First-principles data

According to DFT (r2SCAN), YCN2F [Cmcm] has a hole effective mass (harmonic mean over directions) of 0.902 m_0, a G_VRH of 54.53 GPa, a Young's modulus (Voigt–Reuss–Hill average) of 136.6 GPa, a VRH Poisson's ratio of 0.252 and a speed of sound (longitudinal, polycrystalline) of 6.276 km s⁻¹.

At the DFT (PBEsol) level, CsRbH4N2 [Pm] (remark: doubtful) shows a hole effective mass (harmonic mean over directions) of 1.714 m_0.

At the MS-PBEl level, Ag2Cu2TiS4 [I-42m, No. 121] shows a hole effective mass (harmonic mean over directions) of 1.182 m_0.

According to DFT (LDA), CsRbH2I4 [I422, No. 97] has a hole effective mass (harmonic mean over directions) of 0.700 m_0, a G_VRH of 5.18 GPa, a Young's modulus (Voigt–Reuss–Hill average) of 13.76 GPa, a second-order elastic constant C11 of 23.18 GPa and a second-order elastic constant C12 of 13.47 GPa.

At the DFT (r2SCAN) level, K2Cd2OSe2 [C2/m, No. 12] shows a hole effective mass (harmonic mean over directions) of 0.631 m_0 and a maximum phonon frequency at Γ (simulation cell) of 580.1 cm^-1.

According to DFT (r2SCAN), HfZr2SnC4 [P3m1] has a hole effective mass (harmonic mean over directions) of 1.131 m_0.

At the DFT (PBEsol) level, LiCd2InSe2S2 [Fmm2, No. 42] shows a hole effective mass (harmonic mean over directions) of 0.376 m_0, a G_VRH of 15.48 GPa, a Young's modulus (Voigt–Reuss–Hill average) of 41.57 GPa, a VRH Poisson's ratio of 0.343 and a speed of sound (longitudinal, polycrystalline) of 3.716 km s⁻¹.

According to DFT (r2SCAN), Hf2Ni2AlSb [I-42d, No. 122] (remark: doubtful) has a hole effective mass (harmonic mean over directions) of 0.874 m_0.

According to r2SCAN+D4, BeZn3TeS3 [R3m, No. 160] has a hole effective mass (harmonic mean over directions) of 0.415 m_0.

At the DFT (PBEsol) level, BaYS2F [P4/mmm, No. 123] shows a hole effective mass (harmonic mean over directions) of 0.540 m_0, a G_VRH of 37.42 GPa, a Young's modulus (Voigt–Reuss–Hill average) of 94.85 GPa, a second-order elastic constant C11 of 145.2 GPa and a second-order elastic constant C12 of 32.76 GPa.

According to DFT (PBEsol), NaLiZnGeSe4 [Pc, No. 7] (remark: doubtful) has a hole effective mass (harmonic mean over directions) of 0.595 m_0.

At the OFR2 level, MgLaCuP2 [P3m1, No. 156] shows a hole effective mass (harmonic mean over directions) of 0.416 m_0.

At the WC level, Sr3SSe2 [P-3m1] shows a hole effective mass (harmonic mean over directions) of 0.450 m_0.

At the SCAN level, Na2HgS2 [I4/mmm, No. 139] (remark: doubtful) shows a hole effective mass (harmonic mean over directions) of 1.203 m_0.

At the MGGAC level, SrAgTeCl [P4/nmm, No. 129] shows a hole effective mass (harmonic mean over directions) of 0.686 m_0.

According to optPBE-vdW, CsNaMg2SbAs [Imm2, No. 44] has a hole effective mass (harmonic mean over directions) of 0.545 m_0 and an enthalpy of mixing ΔH_mix from the P4mm end members CsNaMg2Sb2 and CsNaMg2As2 of 6.310 meV atom⁻¹.

According to DFT (r2SCAN), HfZrTi2Ni4Ge4 [Pm, No. 6] has a hole effective mass (harmonic mean over directions) of 0.654 m_0, a maximum phonon frequency at Γ (simulation cell) of 293.4 cm^-1 and an enthalpy of mixing ΔH_mix from the R3m end members HfTiNi2Ge2 and ZrTiNi2Ge2 of 0.207 meV atom⁻¹.

According to hybrid DFT (HSE06), NaInGeO4 [I-4, No. 82] (remark: doubtful) has a hole effective mass (harmonic mean over directions) of 5.633 m_0.

At the MN15-L level, silver aluminum ditelluride [P-4m2, No. 115] shows a hole effective mass (harmonic mean over directions) of 0.318 m_0.

At the LDA+U level, BaNiZnF6 [P312] (remark: doubtful) shows a hole effective mass (harmonic mean over directions) of 8.161 m_0.

According to DFT (PBEsol), Mg2BeHgZn2Te3S3 [P1] has a hole effective mass (harmonic mean over directions) of 0.331 m_0, a G_VRH of 21.48 GPa, a Young's modulus (Voigt–Reuss–Hill average) of 56.96 GPa, a maximum phonon frequency at Γ (simulation cell) of 516.2 cm^-1, an enthalpy of mixing ΔH_mix from the C2 end members Mg2BeHgZn2Te6 and Mg2BeHgZn2S6 of 35.72 meV atom⁻¹ and a VRH Poisson's ratio of 0.326.

According to DFT (r2SCAN), Ba2CdSeO6 [Fm-3m, No. 225] (remark: doubtful) has a hole effective mass (harmonic mean over directions) of 1.490 m_0.

According to SG4, Cu3In2GaO6 [C2/m, No. 12] (remark: doubtful) has a hole effective mass (harmonic mean over directions) of 6.301 m_0.

According to DFT (r2SCAN), MgLa2ZrO6 [R3, No. 146] (remark: doubtful) has a hole effective mass (harmonic mean over directions) of 1.157 m_0.